Computed values

Compound & Case & Theory & Computed Eg [eV] & experiment \\
\hline
cubic strontium chloride & +1% biaxial strain in the (110) plane, other dimensions held & DFT-PBEsol & 5.15 & unstrained SrCl2 (Fm-3m): band gap 7.5 eV \\